First-principles data

Task: estimate the HSE result for O 1s core electrons in RbTmO₂ (R3̄m).
Answer: binding energy with respect to the top of the valence band 525.98 eV

Q: What does HSE give for I 3d5/2 core electrons in ZrS₂I₂ (C2/m)?
A: The binding energy with respect to the top of the valence band is 614.89 eV.

Task: estimate the HSE result for Ge 3d5/2 core electrons in Ca₃GeO (Pnma).
Answer: binding energy with respect to the top of the valence band 27.68 eV

Task: estimate the r²SCAN result for Ta 4f core electrons in TaSbO₄ (Pnna) (reference: tantalum, in space group 229).
Answer: binding energy with respect to the top of the valence band 23.82 eV, core-level shift 2.22 eV, initial-state CLS 0.55 eV and relaxation contribution to the binding energy shift 1.67 eV

Q: What does HSE give for the O 1s core level of La2O2Te (I4/mmm)?
A: The binding energy with respect to the top of the valence band is 528.04 eV.

Task: estimate the r²SCAN result for As 3d core electrons in GeAs₂Te₄ (R3̄m) (reference: arsenic, in space group 166).
Answer: binding energy with respect to the top of the valence band 41.74 eV, core-level shift 0.04 eV, initial-state CLS 0.25 eV and relaxation contribution to the binding energy shift -0.21 eV

Task: estimate the r2SCAN+U result for P 2p3/2 core electrons in BaMn₂(P₂O₇)₂ (P1̄).
Answer: binding energy with respect to the top of the valence band 133.45 eV

Q: What does HSE give for Te 3d5/2 core electrons in RbFe₂Te₃ (Cmcm)?
A: The binding energy with respect to the top of the valence band is 568.80 eV.